Calculations on the calcium–selenium neutral-atom pair in isolation (Φ = V/VC, with VC the bare-nucleus Coulomb repulsion, lowest electronic state found) with scalar-relativistic r2SCAN (remark: not checked against measurements) yield a Coulomb screening function at an internuclear distance of 0.25 Å of 0.191, a Coulomb screening function at an internuclear distance of 0.3 Å of 0.149, a Coulomb screening function at an internuclear distance of 0.35 Å of 0.120, a Coulomb screening function at an internuclear distance of 0.4 Å of 0.0986, a Coulomb screening function at an internuclear distance of 0.45 Å of 0.0794 and a Coulomb screening function at an internuclear distance of 0.5 Å of 0.0634.
With rev-vdW-DF2//r2SCAN+rVV10, we obtain for Al(NMe2)3 adsorbed on β-Si3N4(0001) with 6.0 NH2 and 6.0 NH per nm² (coverage 0.67 per nm², intact) (remark: not checked against measurements; counts from the monomer, though the vapour can be largely dimers) an E_slab+ads − E_slab − E_ads,free of -1.16 eV.
With r2SCAN+rVV10, we obtain for one N2 molecule in amorphous SiO2 (at one cell's bottleneck, in a ring of 7 Si and 7 O atoms, centred 2.23 Å from the nearest atom of the undisturbed glass, closest contact N to O 2.54 Å, at the transition state) (remark: a learned potential made the glass) a sum of the net Bader charges of the molecule's atoms of -0.02 e, an intramolecular bond length of 1.111 Å, a max. atomic displ. (host atoms) of 0.31 Å and a strain energy of the glass network of 0.30 eV.
With RPBE//rev-vdW-DF2, we obtain for the reaction MoH2Cp2* + H* → MoH2(Cp)* + CpH* on Mo(110) precovered with 11.4 H per nm² (simulation cell of 1.75 nm² in the surface plane) (remark: an adsorbed state may be short-lived; the barrier may be far too high, as the path may not begin at the reactant's lowest pose; the barrier may be too low, as DFT didn't follow the whole path; DFT didn't follow the whole path) an activation energy relative to the separately adsorbed reactants of 1.75 eV.
With LDA, we obtain for lanthanum-doped wurtzite Al0.75Sc0.25N (8.33% of cation sites) ((0001) film, -1% biaxial strain, one Al32Sc12La4N48 SQS, single-domain) (remark: the same calculation in r2SCAN+rVV10 missed its lab check) an effective piezoelectric coefficient d33,f of a clamped film along the film normal of 9.89 pm/V.
Calculations on an O atom (bonded to 2 In and 1 Zn; 2.95 Å from the defect) at an O vacancy holding one H (charge -1; as H on metal; the missing O was bonded to 1 In, 2 Ga and 1 Zn; nearest metals Zn at 1.8 Å, Ga at 2.2 Å, Ga at 2.4 Å, In at 2.5 Å and Ga at 2.9 Å) in amorphous InGaZnO4 with LAK on r2SCAN geometries (remark: such values missed their lab check; a learned potential made the glass; it may ionize in a larger cell; metals trap two of the electrons, and in HSE06 such forms are almost never as stable as charge +1; includes a lasting rearrangement of the glass) yield a nuclear quadrupole coupling constant C_Q of ¹⁷O of 4.93 MHz.
With HSE06 on r2SCAN geometries, we obtain for an O atom (bonded to 3 In and 1 Ga; 2.88 Å from the defect) at an O vacancy (charge +2; the missing O was bonded to 3 In and 1 Zn; nearest metals In at 2.3 Å, In at 2.7 Å, Zn at 2.7 Å, In at 2.8 Å and In at 3.4 Å) in amorphous oxide with a metal composition of In:Ga:Zn = 5:1:3 (remark: such values missed their lab check; a learned potential made the glass; includes a lasting rearrangement of the glass) a nuclear quadrupole coupling constant C_Q of ¹⁷O of -4.64 MHz.
Calculations on the gas-phase reaction (CH3)3CNH2 → CH3C(CH3)NH2 + CH3 with CCSD(T)//PBE0-D3(BJ) yield an enthalpy change for the reaction at 298 K of 343.9 kJ mol⁻¹.